Calculated properties

Sn2SrBaSe6 [Amm2] was studied in HSE, where its theoretical E_gap equals 0.00 eV.